Calculated properties

Al3As2Sb in P3m1 was studied in WC (remark: doubtful), where its electron band mass equals 0.10 m₀.
Within PBE, VTi2HfO8 in Cm (remark: doubtful) is found to have an electron band mass of 5.79 m₀.
Within SCAN, KCu2NbSe4 in Ama2 (at 2 GPa) is found to have an electron band mass of 1.38 m₀.
Within LDA, GaScBa2O4F2 in I4/mmm ((110)-plane biaxial strain: -0.5%) is found to have an electron band mass of 0.49 m₀.
ZrMg2O4 in Fd-3m was studied in WC, where its electron band mass equals 0.39 m₀.
Within LDA, Pb2CaSrO6 in I-42m is found to have an electron band mass of 0.18 m₀.
Zn2CdMg3O6 in Cm (+2% (001) biaxial strain, out-of-plane dimension fixed) was studied in PBEsol, where its electron band mass equals 0.23 m₀.
Within LDA, NaNbO3 in R3c is found to have an electron band mass of 0.69 m₀.
θ-alumina ([010]–[100] shear strain: +3%) was studied in AM05, where its electron band mass equals 0.38 m₀.
Within PBEsol, cubic lanthanum aluminate in Pm-3m (uniaxial strain ∥ [110]: +2%) is found to have an electron band mass of 0.51 m₀.
MoWSSe3 in P3m1 ((0001)-plane biaxial strain: -1.5%) was studied in vdW-DF-C09, where its electron band mass equals 0.53 m₀.
Ba3Mn2O8 (barium manganate(V)) in R-3m (uniaxial strain ∥ [0001]: +1.5%) was studied in PBEsol, where its electron band mass equals 1.64 m₀.
Within optB88-vdW, a 2D slab of SnPbO2 (uniaxially strained in-plane by +2%, normal to a shortest lattice vector, remaining dimensions unchanged) is found to have an electron band mass of 0.52 m₀.
Ti2HfPb3O9 in Cmm2 was studied in PBE+U (remark: doubtful), where its electron band mass equals 1.00 m₀.
Ge2Si in I-4m2 (+2% (110) biaxial strain, out-of-plane dimension fixed) was studied in r2SCAN, where its electron band mass equals 0.27 m₀.
CoVSi in F-43m ((001)-plane biaxial strain: -2%) was studied in r2SCAN, where its electron band mass equals 0.30 m₀.
YAlO3 (yttrium orthoaluminate) in Imma ((001)-plane biaxial strain: -1%) was studied in PBEsol, where its electron band mass equals 0.78 m₀.
Within PBE, ordered Sc0.5In0.5N in Pmm2 ((001)-plane biaxial strain: -0.75%) is found to have an electron band mass of 0.37 m₀.
Within PBEsol, LaScO3 (lanthanum scandate) in P2/m is found to have an electron band mass of 1.28 m₀.
AgCsCl2 in P-3m1 was studied in PW91, where its electron band mass equals 0.36 m₀.
Within optB88-vdW, TaYBr7Cl in P1 (remark: doubtful) is found to have an electron band mass of 1.79 m₀.
A 2D slab of WS2 (tungsten disulfide) (in-plane εxx = εyy = +1%) was studied in GFN1-xTB (tight binding), where its electron band mass equals 0.37 m₀.
AlScYN3 in C2/m was studied in optB88-vdW, where its electron band mass equals 0.30 m₀.
Within r2SCAN, NaRbH2O2 in Pm is found to have an electron band mass of 0.53 m₀.
PbSi4C5 in R3m ((0001)-plane biaxial strain: -2.4%) was studied in PBE (remark: doubtful: the gap is so narrow that the bands may be inverted), where its electron band mass equals 0.38 m₀.
Within PBE, Hf3SiO8 in C2/m is found to have an electron band mass of 0.68 m₀.
Li7AgO4 in P-43m was studied in PBE+D2, where its electron band mass equals 0.57 m₀.
GaVO4 (gallium vanadate) in Cmmm (with the lattice vectors of AlVO4) was studied in LAK, where its electron band mass equals 0.88 m₀.
In2Ga5AlN8 in Cm (+4.5% biaxial strain in the (100) plane) was studied in PBEsol, where its electron band mass equals 0.11 m₀.
Within PBEsol, AlGaAg6F12 in R-3m is found to have an electron band mass of 0.50 m₀.
Within LAK, CaZnO2 in R-3m is found to have an electron band mass of 0.33 m₀.
Ag6InAuS4 in R-3 was studied in PBE, where its electron band mass equals 0.36 m₀.